First-principles data

β-Si₃N₄(0001), bare and rearranged, with 4.0 groups of 2 N per nm² each exchanged for 3 O, 1.50 nm² cell | HSE06//r2SCAN+rVV10 (remark: a rebuilt layer, which a real surface needn't reach) | lowest empty level of the top half of the slab, measured from vacuum: -2.46 eV